Calculated properties

Compound  Symmetry  Method  Formation enthalpy [eV atom⁻¹]
HgNa2SiO4  Pc, #7  DFT-r2SCAN  -1.98